{"formula": "m-hafnia", "case": "vacancy-tin pair (V_O–Sn_Hf), charge +1, spin 1/2, on the O site with 3 Hf at a mean 2.08 Å, about C1 symmetry, nucleus: O with 4 Hf at 2.10 to 2.34 Å, 4.15 Å from the atom with the most spin", "xc": "r2SCAN on HSE06 geometries", "remark": "this charge is never the stable one", "CQ(¹⁷O) [MHz]": -1.22, "∫(ρ↑ − ρ↓) dV over the atom's Voronoi cell [electrons]": 0.030}
{"formula": "alpha-quartz silicon dioxide", "case": "chromium dopant on a silicon site, charge 0, spin 1, about C2 symmetry, nucleus: O with 1 Si at 1.62 Å and 1 Cr at 1.74 Å, 1.74 Å from the atom with the most spin, mean of 2 alike, the higher in isotropic coupling's size of 2 such", "xc": "r2SCAN on HSE06 geometries", "CQ(¹⁷O) [MHz]": -4.09, "∫(ρ↑ − ρ↓) dV over the atom's Voronoi cell [electrons]": 0.045}